Computed values

| Compound | Symmetry | Theory | Result |
|---|---|---|---|
| Cd2ZnO3 | Imm2 | r²SCAN with spin-orbit coupling | conduction-band-edge spin splitting calculated with r²SCAN 0.000 meV; r²SCAN linear spin-splitting constant α$_{CBM}$ 0.10 eV Å; relative weight of the Rashba component in the r2SCAN conduction-band-edge spin texture 87 %; fraction of the CBM spin texture along a single axis (r2SCAN) 83 %; overall proportion of CBM spin polarization along one axis from r2SCAN 83 %; r2SCAN VBM valley splitting 0.000 meV |
| Bi$_3$InSe$_6$ | R3m | r²SCAN with spin-orbit coupling | conduction-band-edge spin splitting calculated with r²SCAN 147 meV; r²SCAN linear spin-splitting constant α$_{CBM}$ 2.36 eV Å; relative weight of the Rashba component in the r2SCAN conduction-band-edge spin texture 100 %; fraction of the CBM spin texture along a single axis (r2SCAN) 50 %; overall proportion of CBM spin polarization along one axis from r2SCAN 50 %; r2SCAN VBM valley splitting 0.000 meV |
| Cu$_3$S$_2$Se$_2$V | Cmm2 | r²SCAN with spin-orbit coupling | conduction-band-edge spin splitting calculated with r²SCAN 0.000 meV; r²SCAN linear spin-splitting constant α$_{CBM}$ 0.02 eV Å; relative weight of the Rashba component in the r2SCAN conduction-band-edge spin texture 0.00 %; r2SCAN VBM valley splitting 0.000 meV |